crystal	system	functional	remark	maximum cross-section σ_max of the 1st of 2 O K-edge absorption peaks [Mb]	O K-edge absorption cross section at the 2nd of 2 peaks [Mb]
In-Ga-O in the amorphous phase (In:Ga at. ratio 1:5)	O atom (neighbours Ga at 1.80 Å (which has 4 O), Ga at 1.90 Å (5 O), In at 2.18 Å (6 O)), sample 4, generated by quenching, no defect introduced, smeared by 1 eV, energy axis anchored to the peak position measured for ZnO	r2SCAN with half a core hole	not checked against measurements; a learned potential made the glass	1.57	0.68